Q: What does HSE06 give for Au$_2$AgIn (Fm-3m)?
A: The calculated band gap is 0.00 eV.

Task: estimate the r2SCAN+rVV10 result for C$_5$H$_3$ClN$_2$O$_2$ (P2$_1$/c).
Answer: calculated band gap 2.76 eV

Task: estimate the r2SCAN result for Cs2RbGa9 (I-4m2).
Answer: calculated band gap 0.36 eV

Task: estimate the HSE06 result for SrZnHf2N4 (Cmcm).
Answer: calculated band gap 1.58 eV

Task: estimate the HSE06 result for Tl$_3$PmSb$_2$S$_6$ (C2/m) (remark: 4f levels left out).
Answer: calculated band gap 1.32 eV

Task: estimate the r2SCAN result for Fe$_3$Sn (Pm-3m).
Answer: calculated band gap 0.00 eV

Q: What does HSE06 give for TiFe$_2$Pt (P4/mmm)?
A: The calculated band gap is 0.00 eV.

Q: What does r2SCAN give for Sr2Au3Al4Sb (P-4m2)?
A: The calculated band gap is 0.00 eV.

Q: What does r2SCAN give for YFeGe (I4/mmm)?
A: The calculated band gap is 0.00 eV.

Q: What does HSE06 give for AcCm$_3$N$_4$ (Amm2)?
A: The calculated band gap is 0.00 eV.

Q: What does r2SCAN+rVV10 give for KFeNbTe$_3$ (P2$_1$/m)?
A: The calculated band gap is 0.00 eV.

Q: What does r2SCAN+rVV10 give for K$_3$H$_2$Br$_3$ (C2/m)?
A: The calculated band gap is 5.34 eV.

Q: What does r2SCAN give for ScNbPd$_2$Sn$_2$ (Pmn2$_1$)?
A: The calculated band gap is 0.41 eV.

Task: estimate the HSE06 result for LiSH (Pmc21).
Answer: calculated band gap 4.70 eV

Q: What does r2SCAN give for Mg$_{16}$MnAl$_{12}$ (Cm)?
A: The calculated band gap is 0.00 eV.

Task: estimate the r2SCAN+rVV10 result for Cs$_3$Hg$_2$Cl$_2$F$_5$ (I4/mmm).
Answer: calculated band gap 1.94 eV